When indium niobate in P2/c, no. 13 is calculated with PBEsol+DMFT, the largest lasting magnetic moment of any d shell in the paramagnetic regime is 0.000 Bohr magnetons and the largest unscreened (instantaneous) d-shell local moment is 1.355 Bohr magnetons.
We ran PBEsol+DMFT on the (101) FeNaP surface in P4/nmm, no. 129 (9.8 Å film) and found that its largest lasting magnetic moment of any d shell in the paramagnetic regime is 1.355 Bohr magnetons, its largest unscreened (instantaneous) d-shell local moment is 2.022 Bohr magnetons and its quasiparticle mass enhancement factor m*/mb is 2.989.
When a neutral lanthanum-site vacancy (VLa) (14-fold site) in Ge4La3Pd2Pt2 in Immm, no. 71 (33-atom cell) is calculated with PBEsol+DMFT, the largest lasting magnetic moment of any d shell in the paramagnetic regime is 0.019 Bohr magnetons and the largest unscreened (instantaneous) d-shell local moment is 0.749 Bohr magnetons.
We ran PBEsol+DMFT on Ti substituting for Fe in ε-FeSi in P213 (6.25% Ti) and found that its largest lasting magnetic moment of any d shell in the paramagnetic regime is 0.495 Bohr magnetons and its largest unscreened (instantaneous) d-shell local moment is 1.685 Bohr magnetons.
When the (110) AlNiRh2 surface in Fm-3m, no. 225 (8.3 Å film) is calculated with PBEsol+DMFT, the largest lasting magnetic moment of any d shell in the paramagnetic regime is 0.684 Bohr magnetons, the largest unscreened (instantaneous) d-shell local moment is 1.181 Bohr magnetons and the quasiparticle mass enhancement factor m*/mb is 1.865.
When Ag3Rh3Co6Al4 in Cm is calculated with PBEsol+DMFT, the largest lasting magnetic moment of any d shell in the paramagnetic regime is 1.285 Bohr magnetons, the largest unscreened (instantaneous) d-shell local moment is 1.766 Bohr magnetons and the quasiparticle mass enhancement factor m*/mb is 2.938.
When V2PdAu5 in I4/mmm is calculated with PBEsol+DMFT, the largest lasting magnetic moment of any d shell in the paramagnetic regime is 3.215 Bohr magnetons and the largest unscreened (instantaneous) d-shell local moment is 3.390 Bohr magnetons.
When a thin (100)-oriented layer of BCCoZr (about 10 Å thick (on the ordered crystal's own axes), with Pt for the outermost Co) is calculated with PBEsol+DMFT, the largest lasting magnetic moment of any d shell in the paramagnetic regime is 0.105 Bohr magnetons, the largest unscreened (instantaneous) d-shell local moment is 1.409 Bohr magnetons and the quasiparticle mass enhancement factor m*/mb is 1.102.